DFT (PBEsol) predicts that an isolated W adatom on W(110) with 0.25 ML of Cu substituted into the surface layer (remark: not checked against measurements; the added element's arrangement is assumed) has a ΔE_hop, easy direction of 1.237 eV and a barrier for replacement of a surface-layer atom by the adatom (exchange process) of 1.044 eV.